DFT results

Within r2SCAN+rVV10, the reaction Mg-O + NH3 → Mg-NH2 + H-O of one molecule with one Mg-O bond in amorphous-phase MgSiO3 (single typical site, bond length 2.09 Å, first shell of target Mg: 5 O, of leaving O: 1 Si and 3 Mg, angles to the bond at O: 91°, 95°, 104°) (remark: barely checked against measurements; a learned potential made the glass; other bonds change too; probably about 0.2 eV too low, to judge by coupled cluster on molecules; the search is unsure in glasses with a metal; a higher saddle may lie on the way) is found to have a transition-state energy relative to the gas-phase molecule and pristine glass of 2.41 eV.
Within r2SCAN on r2SCAN+rVV10 geometries, the reaction Y-O + H2 → Y-H + H-O of one molecule with one Y-O bond in amorphous Y2O3 (at one 2.29 Å bond picked for a low transition state, with the attacked Y bonded to 6 O, and the leaving O to 3 Y at angles of 104° and 151° to the bond) (remark: barely checked against measurements; a learned potential made the glass; probably about 0.2 eV too low, to judge by coupled cluster on molecules; the search is unsure in glasses with a metal; the attacked bond doesn't fully break) is found to have a transition-state energy relative to the gas-phase molecule and pristine glass of 0.38 eV.
The reaction Si-O + NH3 → Si-NH2 + H-O of one molecule with one Si-O bond in amorphous-phase Zn2SiO4 (lowest of all such bonds tested) was studied in rev-vdW-DF2 on r2SCAN+rVV10 geometries (remark: barely checked against measurements; a learned potential made the glass; probably about 0.2 eV too low, to judge by coupled cluster on molecules; the search is unsure in glasses with a metal; includes a lasting rearrangement of the glass), where its transition-state energy relative to the gas-phase molecule and pristine glass equals 0.46 eV.
The reaction Si-O + HBr → Si-Br + H-O of one molecule with one Si-O bond in Si28B6P4O75 model of BPSG with three B and two P for every 14 Si (at one 1.62 Å bond in a linkage with Si–O–B angle 123°, chosen for a low saddle-point energy, nearest neighbours 4 O for the attacked Si and 1 B plus 1 Si for the leaving O) was studied in PBE0-D3(BJ) on r2SCAN+rVV10 geometries (remark: barely checked against measurements; the glass is a bond-switching model; probably about 0.2 eV too low, to judge by coupled cluster on molecules; a higher saddle may lie on the way), where its transition-state energy relative to the gas-phase molecule and pristine glass equals 0.69 eV and its barrier height from the molecule's lowest-energy configuration adjacent to the bond equals 1.01 eV.
Within r2SCAN on r2SCAN+rVV10 geometries, the reaction Si-C + HCl → Si-Cl + H-C of one molecule with one Si-C bond in hydrogenated amorphous SiC with 42 atomic percent hydrogen (simulated as Si40C44H60) (mean from a sample of 3 typical bonds) (remark: barely checked against measurements; the glass is a bond-switching model; probably about 0.2 eV too low, to judge by coupled cluster on molecules; many such bonds gave no path; at some sites a higher saddle may lie on the way) is found to have a transition-state energy relative to the gas-phase molecule and pristine glass of 2.90 eV and a barrier height from the molecule's lowest-energy configuration adjacent to the bond of 1.69 eV.
The reaction Se-Se + H2S → Se-SH + H-Se of one molecule with one Se-Se bond in amorphous-phase GeSe2 (mean from a sample of 3 typical bonds) was studied in PBE0-D3(BJ) on r2SCAN+rVV10 geometries (remark: barely checked against measurements; a learned potential made the glass; probably about 0.2 eV too low, to judge by coupled cluster on molecules; many such bonds gave no path; a higher saddle may lie on the way; at some sites a higher saddle may lie on the way), where its transition-state energy relative to the gas-phase molecule and pristine glass equals 1.51 eV and its barrier height from the molecule's lowest-energy configuration adjacent to the bond equals 1.90 eV.
The reaction Si-O + HCl → Si-Cl + H-O of one molecule with one Si-O bond in densified non-crystalline SiO2 (single 1.64 Å bond picked for low TS energy, attacked Si 4-fold coordinated by O, leaving O 2-fold coordinated by Si, bond angle at that O 133°) was studied in r2SCAN+rVV10 (remark: barely checked against measurements; the glass is a bond-switching model; probably about 0.2 eV too low, to judge by coupled cluster on molecules; a higher saddle may lie on the way), where its transition-state energy relative to the gas-phase molecule and pristine glass equals 0.62 eV and its barrier height from the molecule's lowest-energy configuration adjacent to the bond equals 0.62 eV.
Within PBE0-D3(BJ) on r2SCAN+rVV10 geometries, the reaction S-S + CH3OH → S-OCH3 + H-S of one molecule with one S-S bond in amorphous-phase GeS2 (one 2.05 Å bond taken as representative, with the attacked S bonded to 1 S and 1 Ge and the leaving S bonded to 1 S and 1 Ge at an angle of 101° to the bond) (remark: barely checked against measurements; a learned potential made the glass; probably about 0.2 eV too low, to judge by coupled cluster on molecules; the highest of 2 saddles) is found to have a transition-state energy relative to the gas-phase molecule and pristine glass of 2.73 eV and a barrier height from the molecule's lowest-energy configuration adjacent to the bond of 3.00 eV.
The reaction Si-CH3 + H2S → Si-SH + CH4 of one molecule with one Si-CH3 bond in low-k organosilicate glass (SiCOH) with a 1:3 CH3:Si ratio (Si30C10O55H30 supercell) (mean from a sample of 3 typical bonds) was studied in r2SCAN+rVV10 (remark: barely checked against measurements; the glass is a bond-switching model; probably about 0.2 eV too low, to judge by coupled cluster on molecules; at some sites the saddle has a second imaginary mode), where its transition-state energy relative to the gas-phase molecule and pristine glass equals 2.34 eV and its barrier height from the molecule's lowest-energy configuration adjacent to the bond equals 2.74 eV.
The reaction W-O + H2 → W-H + H-O of one molecule with one W-O bond in amorphous-phase WO3 (lowest of all such bonds tested) was studied in PBE0-D3(BJ) on r2SCAN+rVV10 geometries (remark: barely checked against measurements; a learned potential made the glass; its cells are open ones, with large voids; probably about 0.2 eV too low, to judge by coupled cluster on molecules; the search is unsure in glasses with a metal; reducing the cations instead may be far more favourable; may be too high, as the bonds picked for it gave no value; the attacked bond doesn't fully break), where its transition-state energy relative to the gas-phase molecule and pristine glass equals 1.28 eV.
The reaction Ti-O + NH3 → Ti-NH2 + H-O of one molecule with one Ti-O bond in amorphous-phase TiSi2O6 (single 1.82 Å bond picked for low TS energy, attacked Ti 4-fold coordinated by O, leaving O 2-fold coordinated by Ti, bond angle at that O 131°) was studied in PBE0-D3(BJ) on r2SCAN+rVV10 geometries (remark: barely checked against measurements; a learned potential made the glass; other bonds change too; probably about 0.2 eV too low, to judge by coupled cluster on molecules; the search is unsure in glasses with a metal; a higher saddle may lie on the way), where its transition-state energy relative to the gas-phase molecule and pristine glass equals 0.13 eV and its barrier height from the molecule's lowest-energy configuration adjacent to the bond equals 1.00 eV.
The etch step (*Si)SiF3 + Br(g) → *Si• + SiBrF3(g) (Br• breaking the last Si-Si back bond; once the site has reacted with 2 F2) on Si(111) terminated with one F per outermost Si atom (surface area of 1.15 nm² per cell) was studied in HSE06-D3(BJ)//r2SCAN+rVV10 (remark: this method missed its lab check on barriers; an adsorbed atom starts beneath the surface; its electronic state is in doubt; semilocal DFT tends to lower or remove radicals' barriers; without the halogen atom's spin-orbit coupling), where its TS energy relative to separated reactants equals 0.38 eV.